First-principles data

r2SCAN+rVV10 predicts that a shorted capacitor of tetragonal (P4mm) PbZr0.5Ti0.5O3 (001) between VN(001) electrodes (17 cation planes thick, ending in (Zr,Ti)O2, ordered alloy, rock-salt VN strained to fit the film, abrupt single-domain model, at the interface that the polarization points away from) (remark: not checked against measurements) has an areal density of contacts from the film's Zr to the electrode's V of 12.6 per nm², a shortest length of contacts from the film's Zr to the electrode's V of 3.11 Å and a mean length of contacts from the film's Zr to the electrode's V of 3.11 Å.